compound & symmetry & system & method & remark & result \\
\hline
cubic elemental tantalum (Ta) & Im$\bar{3}$m, cubic & unsupported (110) film with a thickness of 0.7 nm, made, 3-layer slab & r²SCAN & this method missed its lab check on elements' work functions & work function Φ 4.87 eV \\
Cp adlayer on Si-terminated NiSi$_{2}$(111) & - & cell cross-section 1.54 nm^2 & rev-vdW-DF2 & - & eΦ at an adsorbate coverage of 2.6 per nm² 4.07 eV; mean Bader charge per adsorbate at 2.6 per nm² -1.32 e; eΦ at an adsorbate coverage of 3.9 per nm² 4.36 eV; mean Bader charge per adsorbate at 3.9 per nm² -0.61 e; eΦ at an adsorbate coverage of 5.2 per nm² 4.28 eV; mean Bader charge per adsorbate at 5.2 per nm² -0.60 e \\